Compound  Symmetry  Functional  Result
Ba15SrThSn15O48  P1  B3LYP  formation energy from the elements -2.35 eV per atom
NaLi3Mg4Sb4  P-43m  r2SCAN+rVV10  volumetric mass density 3.48 g/cm³; formation energy with respect to competing phases 24 meV/atom; cohesive energy Ec 2.69 eV per atom
CaScSb  P4/nmm  GGA-PBEsol  modulus of rigidity 31 GPa; E-modulus 77 GPa
KLa2Au4  I4/mmm  r²SCAN  volume 27.4 Å^3/atom